DFT-r2SCAN predicts that AuAgIn3Sn (Pmm2, No. 25) has an electronic density of states near the Fermi level (within about 0.2 eV) of 0.350 states/eV per atom.
WC predicts that CsGaC2S6 (R-3, No. 148) has a hole effective mass mh* harmonically averaged over directions of 1.216 m_e.
MACE-MPA-0 (machine-learned potential) predicts that CoSnF6 (R-3) has a lowest zone-center optical phonon frequency (negative if imaginary) of 89.47 cm-1.
DFT-r2SCAN predicts that ScAsS2 (C2/c, No. 15) has a volume per atom of 22.1 Å^3/atom.
DFT (LDA) gives Fe3GaSi2 (P6/mmm, No. 191) (+0.8% isotropic strain within the (0001) plane) an electronic density of states near the Fermi level (within about 0.4 eV) of 0.604 states/eV per atom and a largest local magnetic moment (spin contribution) of 1.450 μ_B.
PET-MAD-S 1.6 (machine-learned potential) predicts that Ni2PdS4 (Cmmm, No. 65) (at 6 GPa) has a volume per atom of 14.7 Å^3/atom.
optB88-vdW gives SrFe2C2 (I4/mmm, No. 139) a volume per atom of 12.8 Å^3/atom.
PET-OMat-S (machine-learned potential) gives IrPtSn4 (P4/mmm, No. 123) a lowest zone-center optical phonon frequency (negative if imaginary) of 73.70 cm-1.